Sr<sub>6</sub>SiGeO<sub>2</sub> in No. 44; PET-OMAD-S (machine-learned potential); lowest optical phonon at the zone centre (negative if imaginary): 14.60 cm⁻¹
cesium rubidium nickel oxide (CsRb<sub>3</sub>Ni<sub>2</sub>O<sub>4</sub>) in No. 38; PBEsol+U; magnetic moment: 0.4 μB per atom
wurtzite-stannite CdCu<sub>2</sub>SiS<sub>4</sub>, -0.75% uniaxial deformation along [010]; DFT (PBEsol) (remark: doubtful); mean electronic relative permittivity: 7.839; long-wavelength refractive index (mean over directions): 2.800
CoBa<sub>3</sub>N<sub>2</sub>O in No. 123; DFT (PBEsol) (remark: without LO-TO splitting); highest zone-center phonon: 787 cm⁻¹
RbRhO2 in R-3m; DFT (PBEsol); elastic constant C33: 188.4 GPa; elastic constant C44: 58.46 GPa; Poisson's ratio (Hill average): 0.261; longitudinal speed of sound in a polycrystal: 5.717 km/s; transverse speed of sound in a polycrystal: 3.252 km/s; elastic Debye temperature: 455.0 K
Ca2SnGeSe4 in P2/m, -0.75% biaxial strain in the (001) plane; HSE06 hybrid DFT (remark: without LO-TO splitting); highest zone-center phonon: 222 cm⁻¹
strontium magnesium arsenide (Sr<sub>3</sub>Mg<sub>2</sub>As<sub>4</sub>) in No. 12; GAM; formation energy: -0.5 eV per atom
SrPdCu<sub>4</sub> intermetallic in No. 216; DFT (PBEsol); formation energy: -0.1 eV per atom
Y<sub>2</sub>RuZn intermetallic in No. 123; revTPSS; volume: 20 Å³ per atom
CuPt<sub>4</sub> intermetallic in No. 87, +1.6% biaxial (001) strain at constant perpendicular cell length; r2SCAN meta-GGA; density of states within about 0.2 eV of the Fermi level: 1.196 states/eV per atom; energy relative to the unstrained cell: 11.48 meV/atom; mean in-plane stress, positive in tension: 7.417 GPa
calcium rhodium silicide (CaRhSi) in No. 129; r2SCAN meta-GGA; bulk modulus: 77 GPa
HfIrRh<sub>2</sub> intermetallic in No. 123; rev-vdW-DF2 (remark: doubtful: the average over energy may be far from the value at the Fermi level itself, and can even change the other way); density of states within about 0.2 eV of the Fermi level: 0.850 states/eV per atom
Ca<sub>3</sub>Sr<sub>2</sub>BaSi<sub>2</sub>Cl<sub>4</sub> in No. 5; r2SCAN meta-GGA; volume: 30 Å³ per atom
TiPtNiZn intermetallic in No. 119, -1.5% uniaxial deformation along [100]; DFT-LDA (remark: doubtful: the average over energy may be far from the value at the Fermi level itself, and can even change the other way); density of states within about 0.2 eV of the Fermi level: 0.677 states/eV per atom
HfNa<sub>2</sub>TeO<sub>6</sub> in No. 148; MACE-MPA-0 (machine-learned potential); lowest optical phonon at the zone centre (negative if imaginary): 65.30 cm⁻¹
PdPt2As2 in R-3m; DFT-LDA; theoretical band gap: 0.0 eV